First-principles data

HISS predicts that the Zr2Ti3Ge4(010) surface [No. 14] (10.3-Å-thick slab) has a computed bandgap of 0.00 eV. HSE06 predicts that Zn substituting for In in Sc3Rh2In3 [P-62m] (1 in 9) (remark: doubtful: it includes the strain energy of another functional's geometry) has a ΔE_sub of 0.38 eV. PBEsol gives ScHf5C6 [No. 12] an electronic DOS in a window of about ±0.4 eV centered on the Fermi energy of 0.223 states/eV per atom. HSE06 predicts that a neutral F vacancy in AgCuF6 [P312] (24-atom cell, from the pure elements) (remark: doubtful: it includes the strain energy of another functional's geometry) has a defect formation enthalpy ΔHf of 1.13 eV.